DFT results

1. hydroxylated α-cristobalite SiO₂(101) (single silanols, 4.9 OH/nm²), C atom (in C2H5Cl3Ta; bonded to 2 H, C and Ta) of the adsorbed product of the step O-TaCl4* + BEt3 → O-TaEtCl3* + BEt2Cl (earlier: TaCl5 binds at O-H and loses Cl as HCl), coverage 0.61 per nm²: HSE06 ΔSCF on r2SCAN+rVV10 geometries (remark: not checked against measurements; the product may have lower forms) core-level C 1s binding-energy shift (relative to C bonded to 3 H and C in gaseous BEt3) -0.54 eV